Computed values

Within AMSET without the carriers' screening of phonons (r2SCAN's bands fitted to HSE06's, with spin-orbit coupling), BiScTe3 (C2/c) (temperature: 600, bands: hse06, carriers: holes, doping: 19) is found to have an AMSET-calculated hole mobility μh at 600 K of 6 cm²/(V s), a hole drift mobility along the second-best axis at T = 600 K from AMSET of 5 cm²/(V s), a fraction of hole scattering due to polar phonons in the pure crystal at 600 K of 96 %, a polar optical phonon scattering rate of holes in the pure crystal at 600 K of 227.1 per ps, a hole mobility at p = 10¹⁹ cm⁻³ and 600 K (AMSET) of 5 cm²/(V s) and an AMSET electrical conductivity at 600 K for a hole concentration of 10¹⁹ cm⁻³ of 9 S/cm. Au3Sn5P6 (I-43m) (temperature: 600, bands: hse06, carriers: holes, doping: 19) was studied in AMSET without the carriers' screening of phonons (r2SCAN's bands fitted to HSE06's, with spin-orbit coupling), where its AMSET-calculated hole mobility μh at 600 K equals 63 cm²/(V s), its hole drift mobility along the second-best axis at T = 600 K from AMSET equals 63 cm²/(V s), its fraction of hole scattering due to polar phonons in the pure crystal at 600 K equals 83 %, its polar optical phonon scattering rate of holes in the pure crystal at 600 K equals 30.7 per ps, its hole mobility at p = 10¹⁹ cm⁻³ and 600 K (AMSET) equals 58 cm²/(V s) and its AMSET electrical conductivity at 600 K for a hole concentration of 10¹⁹ cm⁻³ equals 93 S/cm. Within AMSET without the carriers' screening of phonons (r2SCAN's bands fitted to HSE06's, with spin-orbit coupling), IrSbAs (P21/c) (temperature: 600, bands: hse06, carriers: holes, doping: 19) is found to have an AMSET-calculated hole mobility μh at 600 K of 93 cm²/(V s), a hole drift mobility along the second-best axis at T = 600 K from AMSET of 85 cm²/(V s), a fraction of hole scattering due to polar phonons in the pure crystal at 600 K of 93 %, a polar optical phonon scattering rate of holes in the pure crystal at 600 K of 41.1 per ps, a hole mobility at p = 10¹⁹ cm⁻³ and 600 K (AMSET) of 78 cm²/(V s) and an AMSET electrical conductivity at 600 K for a hole concentration of 10¹⁹ cm⁻³ of 125 S/cm. CdZnSeS (R3m) was studied in AMSET without the carriers' screening of phonons (r2SCAN's bands fitted to HSE06's, with spin-orbit coupling), where its AMSET-calculated hole mobility μh at 600 K equals 13 cm²/(V s), its peak thermoelectric power factor (PF) for holes calculated with AMSET at 600 K equals 5.1 μW/(cm K²), its Seebeck coefficient calculated with AMSET at 600 K and a hole concentration of 10¹⁹ cm⁻³ equals 356 μV/K, its peak p-type ZT at 600 K with an assumed lattice thermal conductivity equals 0.24, its hole drift mobility along the second-best axis at T = 600 K from AMSET equals 18 cm²/(V s) and its polar optical phonon scattering rate of holes in the pure crystal at 600 K equals 179.7 per ps. Within AMSET without the carriers' screening of phonons (r2SCAN's bands fitted to HSE06's, with spin-orbit coupling), Sr2MgBi2 (Cmc2_1) (temperature: 600, bands: hse06, carriers: holes, doping: 19) is found to have an AMSET-calculated hole mobility μh at 600 K of 30 cm²/(V s), a hole drift mobility along the second-best axis at T = 600 K from AMSET of 28 cm²/(V s), a fraction of hole scattering due to polar phonons in the pure crystal at 600 K of 94 %, a polar optical phonon scattering rate of holes in the pure crystal at 600 K of 125.3 per ps, a hole mobility at p = 10¹⁹ cm⁻³ and 600 K (AMSET) of 27 cm²/(V s) and an AMSET electrical conductivity at 600 K for a hole concentration of 10¹⁹ cm⁻³ of 43 S/cm.